DFT results

[optB88-vdW//r2SCAN+rVV10] clean copper (111) surface, reaction [C8H17O3P]H* + RuO4 → [C8H17O3P]RuO3(OH)* at a full inhibitor layer of octylphosphonic acid (bound by OctPO3H2 → PC8H18O3* + ½ H2; 5.4 per nm²), less one molecule per cell,, 1.48 nm² supercell (remark: not checked against measurements; the reference layer relaxed to a lower form): reaction energy (from the separated reactants to the adsorbed products) = -1.67 eV